DFT results

Compound & Symmetry & Case & Theory & Remark & Result \\
\hline
indium gallium oxide (amorphous, 1 In per 5 Ga) & - & In atom (neighbours O at 2.13, 2.13, 2.18, 2.20, 2.21 and 2.64 Å; nearest metal Ga at 3.04 Å), defect-free, melt-quenched sample 2 & LAK ΔSCF on r2SCAN geometries & not checked against measurements; a learned potential made the glass & In 3d chemical shift in binding energy, referenced to the average of all In sites in the defect-free film 0.39 eV \\
amorphous SiO2 with one OH group to six Si (modelled as Si36O75H6) & - & one N2 molecule, at one cell's lowest site, centred 3.17 Å from the nearest atom of the undisturbed glass, closest contact N to O 3.05 Å, at rest & r2SCAN+rVV10 & the glass is a bond-switching model & highest harmonic vibrational wavenumber of the guest in the rigid glass 2500 1/cm; 2nd highest harmonic normal-mode frequency of the gas species with the glass network fixed 120 1/cm; 3rd highest harmonic eigenfrequency of the guest with the glass immobilised 100 1/cm; 4th highest harmonic normal-mode frequency of the gas species with the glass network fixed 90 1/cm; 5th highest harmonic normal-mode frequency of the gas species with the glass network fixed 80 1/cm; 6th highest harmonic normal-mode frequency of the gas species with the glass network fixed 40 1/cm \\
Ta & Im-3m & freestanding 0.7-nm-thick (110)-oriented thin film, 3 atomic planes, ordered array of 6.5 O adatoms per nm² on the upper surface, at 300 K, current flow in the [001] direction & PBEsol + non-self-consistent spin-orbit coupling on rescaled r2SCAN geometries & not checked against measurements & ballistic conductance per width G/W at -0.2 eV relative to the Fermi level 9.71 G₀/nm; ballistic conductance per width G/W at -0.1 eV relative to the Fermi level 9.69 G₀/nm; ballistic conductance per width G/W at +0.1 eV relative to the Fermi level 9.79 G₀/nm; ballistic conductance per width G/W at +0.2 eV relative to the Fermi level 9.84 G₀/nm \\
amorphous InGaZnO_x (In/Ga/Zn molar ratio 5/1/3) & - & O atom (neighbours Ga at 1.83 Å (which has 4 O), Zn at 1.92 Å (4 O), In at 2.12 Å (5 O)), defect-free, melt-quenched sample 2, broadened by 1 eV, energy scale aligned to the experimental peak of ZnO & r2SCAN with a full core hole & not checked against measurements; a learned potential made the glass & absolute height of the 1st of 3 peaks in the oxygen K-edge absorption spectrum 1.10 Mb; σ$_{peak}$ (O K-edge, 2nd of 3 peaks) 0.96 Mb; O K-edge absorption cross section at the 3rd of 3 peaks 0.38 Mb \\
amorphous InGaZnO$_{4}$ with a low mass density of 4.75 g cm⁻³ & - & O atom (bonded to 2 In and 2 Zn at 1.98 to 2.13 Å), defect-free, melt-quenched sample 5 & r2SCAN & such values missed their lab check; a learned potential made the glass & ¹⁷O QCC (C_Q) -2.54 MHz; EFG asymmetry parameter η 0.77 \\
clean CoSi$_{2}$(111) with the surface stacking sequence Si/Co/Si & - & Ti atom (bonded to 4 F, and to Co of the surface) of intact adsorbed TiF4, θ = 0.91 nm⁻² & r2SCAN ΔSCF on r2SCAN+rVV10 geometries & not checked against measurements; less sure for a transition metal in a compound & ΔE$_{B}$(Ti 2p3/2) relative to Ti bound to 4 F in TiF$_{4}$(g), with the adsorbate-free work function φ added to the Fermi-referenced E$_{B}$ -6.10 eV; initial-state contribution to ΔCEBE(Ti 2p3/2) w.r.t. Ti bonded to 4 F in an isolated TiF$_{4}$ molecule, with the work function φ of the adsorbate-free slab added -0.73 eV; core-hole screening part of ΔE$_{B}$(Ti 2p3/2) relative to Ti coordinated by 4 F in TiF$_{4}$(g), with the adsorbate-free work function Φ added -5.37 eV \\
Mo(110) with half a monolayer of O adsorbed at three-fold hollows in a (2×1) pattern & - & F atom (bonded to Hf; one of 2 alike) of intact adsorbed HfF4, θ = 0.89 nm⁻² & RPBE ΔSCF on r2SCAN+rVV10 geometries & not checked against measurements & BE(F 1s) + Φ(adsorbate-free surface) − BE(F 1s, F bonded to Hf in HfF$_{4}$ gas) -2.62 eV \\
Ge-I & - & interstitial F, at the measured lattice, charge +1, C2 symmetry, local vibrational mode: the only one, an asymmetric Ge-F-Ge stretch & r2SCAN & - & proportion of the vibrational mode's kinetic energy localised on the fluorine of the defect 0.92; squared amplitude of the normalised mass-weighted eigenvector on a Ge atom 1.90 Å from the defect F, larger of 2 such values 0.04; kinetic energy fraction of the mode localized on the smaller contributor of the 2 Ge neighbors at 1.90 Å from the defect F 0.04; angular deviation from ⟨111⟩ of the motion of the fluorine atom in the defect 1 degrees \\